Computed values

NaGaTe2 [I4/mcm] / vdW-DF-cx / cell volume per atom 28.3 Å³/atom
C2SiTa [P3m1], neutral interstitial hydrogen atom, 36-site supercell, all Δμ = 0 relative to the elemental phases / AM05 (remark: doubtful: it includes the strain energy of another functional's geometry) / E_f 0.71 eV
zinc-blende InN, oxygen substituting for nitrogen, 1 of 16 replaced / vdW-DF-C09 (remark: doubtful: it includes the strain energy of another functional's geometry) / ΔE_sub -2.31 eV
Se2SnZn [R3m] / LDA / calculated minimum vertical band gap 0.569 eV
Cd3S4Se2Zn3 [P3m1], neutral selenium vacancy (next to 3 Cd and 1 Zn), 36-site supercell, all Δμ = 0 relative to the elemental phases / MACE-MPA-0 (machine-learned potential) / E_f 2.02 eV
AlO4Ta [C2/m], (110) facet, t_film = 7.2 Å / LDA / ionization potential (IP) 7.55 eV
GeSiO4 [I-4], Sb substituting for Si, 1 in 5 / GGA-PBE (remark: doubtful) / ΔE_sub 5.61 eV
AlAs3Ga2 [P3m1], (11-20) facet, t_film = 10.0 Å / r2SCAN+rVV10 / electron affinity χ 4.27 eV
Co2CuTa [P3m1], (11-20) facet, t_film = 8.0 Å / r²SCAN (remark: doubtful: it includes the strain energy of another functional's geometry) / specific surface energy 1.72 J/m²
K3O2Pt [P42/mnm] / GGA-PBE / unit-cell parameter a 6.272 Å / unit-cell edge length c 7.131 Å / theoretical density 4.077 g/cm3 / mean nearest-neighbour distance 2.339 Å / shortest nearest-neighbor distance 1.942 Å
AlGa5N6 [P31m], (10-10) facet, t_film = 14.3 Å / r²SCAN / electron affinity χ 3.63 eV
Li2PtH4 [I4/mmm], Cu substituting for Pt, 1 in 4 / PET-OMAD-S+D3(BJ) (machine-learned potential) / ΔE_sub 2.09 eV
C5Hf8 [R-3m], neutral carbon vacancy (site 3 of 3), 26-atom simulation cell / GGA-PBE / electronic density of states near the Fermi level (within about 0.4 eV) 0.467 states/eV per atom
δ-MoN [P63mc], O substituting for N (site 2 of 2), 1 in 16 / GGA-PBEsol / electronic density of states near the Fermi level (within about 0.4 eV) 0.383 states/eV per atom
O8TiV3 [Immm], (010) facet, t_film = 9.7 Å / GGA-PBE / total magnetic moment per atom 0.25 μ_B/atom
cubic HfO3Sr / r²SCAN / cell volume per atom 13.8 Å³/atom
Mo2SeTe3 [P21/m], neutral tellurium vacancy (site 3 of 3), 24-site supercell, all Δμ = 0 relative to the elemental phases / PET-OMat-S (machine-learned potential) (remark: doubtful: it includes the strain energy of another functional's geometry) / E_f 1.71 eV
CGa2O [R3m], (11-20) facet, t_film = 4.9 Å / WC (remark: doubtful) / work function Φ 4.83 eV
Ag3I2Na3O2 [P-4m2], neutral interstitial oxygen, 30-atom simulation cell / HSE06 / calculated max. energy gap near EF 1.637 eV / calculated E_gap (HOMO-LUMO) 1.637 eV
alpha-GaN, neutral interstitial fluorine atom, Ga-rich limit, 36-atom supercell / SevenNet-0 (machine-learned potential) / E_f 0.38 eV
HgN2Ti [P3m1], (11-20) facet, t_film = 5.1 Å / GGA-PBE / calculated minimum vertical band gap 1.462 eV
Al2BaSi2 [Pnma] / RPBE / electronic density of states near the Fermi level (within about 0.4 eV) 0.115 states/eV per atom
S3Se2Sn4Te3, two-dimensional structure / LDA / electronic density of states near the Fermi level (within about 0.4 eV) 0.213 states/eV per atom
LiSbTe2 [P-421m], (100) facet, t_film = 7.3 Å / r²SCAN / electron affinity χ 4.15 eV